DFT-r2SCAN gives a (10-10) slab of Tm-Ir-Sn compound TmIrSn (space group P-62m, hexagonal) (Tm-terminated, with Ir beneath) a tensile surface stress averaged over directions of 1.7 N/m.
DFT-r2SCAN predicts that a (110) slab of Pd-Pb compound PdPb2 (space group I4/mcm, tetragonal) (terminated by half a layer of Pb, with Pb beneath) has a tensile surface stress averaged over directions of 1.3 N/m.
r²SCAN+rVV10 gives a (105) slab of BaCdSb2 (barium cadmium antimonide) (space group I4/mmm, tetragonal) (terminated by half a layer of Sb, with Cd beneath) a tensile surface stress averaged over directions of 0.4 N/m.
DFT-r2SCAN predicts that the (10-14) surface of Y2NS (space group R-3m) (ending in Y over NS) has a tensile surface stress averaged over directions of 2.3 N/m.
r²SCAN+rVV10 gives a (10-1) slab of SrRhSb (strontium rhodium antimonide) (space group P21/c, monoclinic) (Rh-terminated, with SrSb beneath) a tensile surface stress averaged over directions of 0.8 N/m.
r²SCAN+rVV10 predicts that the (100) surface of CuC4ONH7Cl (space group C2/m) (ending in O (out of CuC2ONH2) over H (out of 3 H), C, CH2, 2 H (out of 3 H), CuC2NH2 (out of CuC2ONH2) and 2 Cl) has a tensile surface stress averaged over directions of 0.1 N/m.
DFT-r2SCAN predicts that a (101) slab of Ca-Mg-Ag compound CaMgAg (space group Pnma, orthorhombic) (CaAg-terminated, with Ca beneath) has a tensile surface stress averaged over directions of 0.6 N/m.
r²SCAN+rVV10 gives the (001) Ag2Te2S surface (space group C2/m, monoclinic) (S-terminated, with Ag beneath) a tensile surface stress averaged over directions of 0.4 N/m.